{"compound": "Ir(111) slab with a p(2×2) array of O adatoms in threefold fcc positions (¼ monolayer)", "system": "surface Ir atom (bonded to 9 Ir, and to 2 C of the adsorbate; 1.0 Å below the adsorbate-free surface's top heavy atom) beside intact adsorbed pyrrole, coverage 0.98 per nm²", "method": "PBEsol ΔSCF on r2SCAN+rVV10 geometries", "remark": "its lab check passed, but had no case like this; a bond of the surface opens", "Ir 4f7/2 XPS peak position on a Fermi-referenced binding-energy scale calibrated with one measured line [eV]": 60.52, "binding energy offset of the iridium 4f7/2 photoemission peak from the substrate's own peak [eV]": -0.28}